Simulation summary

Formula	System	Method	Remark	Average change in carbon 1s binding energy from its perfect-crystal value for 4 atoms 1.6 Å from the defect center (initial-state approximation) [eV]	Average change in carbon 1s binding energy from its perfect-crystal value for 11 atoms 2.5 Å from the defect center (initial-state approximation) [eV]
diamond (carbon)	B_C defect, defect charge of -1	r2SCAN meta-GGA	such values missed their lab check	-2.29	-0.96